Within r2SCAN, GaMg4AgS6 in No. 143 is found to have a formation energy of -1.30 eV per atom.